{"compound": "FeNiO2", "space_group": "P4/mmm, No. 123", "method": "SevenNet-l3i5 (machine-learned potential)", "energy of mixing from FeO and NiO in the Fm-3m structure [meV/atom]": 149.2}